First-principles data

## (001)-oriented orthorhombic SrCaGe surface in Pnma, 13.8 Å film
PBEsol+D3(BJ) results
remark: doubtful: it includes the strain energy of another functional's geometry
surface energy: 1.03 J m⁻²

## GeSiO4 in P21/c, (010) surface, 6.5 Å film
GGA-PBEsol results
surface energy: 1.16 J m⁻²

## (10-11)-oriented rhombohedral Nb2WMo2 surface in R-3m, 11.3 Å film
GGA-PBEsol results
surface energy: 3.35 J m⁻²

## (100)-oriented orthorhombic LaFe2AsN surface in Cmcm, 3.8 Å film
PET-OMat-S (machine-learned potential) results
surface energy: 1.26 J m⁻²

## (11-20)-oriented rhombohedral ZnSiN2 surface in R-3m, 8.5 Å film
SevenNet-0+D3(BJ) (machine-learned potential) results
surface energy: 2.17 J m⁻²

## MgO in Fm-3m, (110) surface, 9.0 Å film
PBE+D3(BJ) results
remark: doubtful: it includes the strain energy of another functional's geometry
surface energy: 2.63 J m⁻²
lab value: MgO (Fm-3m): mean surface energy = 1 J/m² (298 K, in vacuum or inert gas)

## (010)-oriented monoclinic ordered Hf0.5Zr0.5O2 surface in P21/m, 3.6 Å film
GGA-PBEsol results
surface energy: 0.99 J m⁻²

## HfTiN2 in P4/mmm, (110) surface, 4.3 Å film
GGA-PBEsol results
remark: doubtful: it includes the strain energy of another functional's geometry
surface energy: 1.58 J m⁻²

## (11-20)-oriented layered alpha-LiAlO2 surface, 9.8 Å film
rigid-ion Morse (force field) results
surface energy: 2.65 J m⁻²

## (110)-oriented rutile-type SiO2 surface, 8.9 Å film
LDA results
remark: doubtful: it includes the strain energy of another functional's geometry
surface energy: 1.74 J m⁻²
lab value: SiO2 (phase not stated): mean surface energy = 0.3 J/m²

## (010)-oriented monoclinic CoNiGeSi surface in P21/m, 4.9 Å film
GGA-PBEsol results
surface energy: 2.03 J m⁻²

## (11-20)-oriented trigonal In2NAs surface in P3m1, 3.9 Å film
MACE-MPA-0 (machine-learned potential) results
surface energy: 0.27 J m⁻²

## (0001)-oriented beta-Si3N4 surface, 7.3 Å film
GGA-PBE results
surface energy: 2.69 J m⁻²
lab value: Si3N4 (phase not stated): mean surface energy = 1.8 J/m² (powder, clean, not oxidised)

## (110)-oriented tetragonal SiS2 surface, 13.3 Å film
GGA-PBEsol results
remark: doubtful: it includes the strain energy of another functional's geometry
surface energy: 0.79 J m⁻²

## Ta2O5 in Cmmm, (010) surface, 6.5 Å film
GGA-PBEsol results
surface energy: 0.79 J m⁻²

## (101)-oriented tetragonal BaNi2As2 surface, 11.6 Å film
r²SCAN results
remark: doubtful: it includes the strain energy of another functional's geometry
surface energy: 0.67 J m⁻²

## Sr2N in R-3m, (11-20) surface, 7.6 Å film
r2SCAN+D3(BJ) results
remark: doubtful: it includes the strain energy of another functional's geometry
surface energy: 0.72 J m⁻²

## (110)-oriented zincblende AlP surface in F-43m, 11.7 Å film
PET-OMat-S (machine-learned potential) results
surface energy: 0.89 J m⁻²

## (10-10)-oriented GaN surface, 13.8 Å film
GGA-PBE results
remark: doubtful: it includes the strain energy of another functional's geometry
surface energy: 1.80 J m⁻²

## (10-10)-oriented δ-AuSn surface in P63/mmc, 11.3 Å film
LDA results
remark: doubtful: it includes the strain energy of another functional's geometry
surface energy: 0.93 J m⁻²

## (10-10)-oriented trigonal K2PtF6 surface in P-3m1, 15.3 Å film
r²SCAN results
remark: doubtful: it includes the strain energy of another functional's geometry
surface energy: 0.24 J m⁻²

## (111)-oriented L12 Fe3Ga surface in Pm-3m, 8.3 Å film
PET-OMat-S (machine-learned potential) results
surface energy: 1.82 J m⁻²

## (110)-oriented orthorhombic NiIn4 surface in Ccce, 5.6 Å film
GGA-PBE results
surface energy: 0.44 J m⁻²

## WMo3N2 in Imm2, (010) surface, 8.5 Å film
PET-MAD-S 1.6 (machine-learned potential) results
surface energy: 2.19 J m⁻²

## rhombohedral Sb in R-3m, (0001) surface, 14.7 Å film
r²SCAN results
surface energy: 0.16 J m⁻²

## (100)-oriented tetragonal BaSrTiSnO6 surface in I-4, 8.5 Å film
PET-OMat-S (machine-learned potential) results
surface energy: 0.90 J m⁻²

## (100)-oriented orthorhombic HfPtGe2 surface in Pmn21, 7.6 Å film
r²SCAN results
remark: doubtful: it includes the strain energy of another functional's geometry
surface energy: 1.48 J m⁻²

## (110)-oriented cubic Cs2SiF6 surface in Fm-3m, 12.5 Å film
vdW-DF2 results
surface energy: 0.27 J m⁻²

## (100)-oriented orthorhombic VCoSi surface in Pnma, 8.9 Å film
MACE-MPA-0 (machine-learned potential) results
surface energy: 2.95 J m⁻²

## (11-20)-oriented trigonal Al2AsBi surface in P3m1, 8.6 Å film
AM05 results
remark: doubtful: it includes the strain energy of another functional's geometry
surface energy: 0.39 J m⁻²

## (110)-oriented CuAu-type NaBi surface, 9.7 Å film
GGA-PBEsol results
remark: doubtful: it includes the strain energy of another functional's geometry
surface energy: 0.34 J m⁻²

## (010)-oriented orthorhombic In3P2As surface in Imm2, 6.4 Å film
GGA-PBE results
surface energy: 0.62 J m⁻²